[r²SCAN] triclinic SnCuF6 (P-1) (remark: without LO-TO splitting): highest zone-center phonon frequency = 612 cm-1
[r²SCAN] monoclinic La2SiO4CN2 (P21/c) (remark: without LO-TO splitting): highest zone-center phonon frequency = 2067 cm-1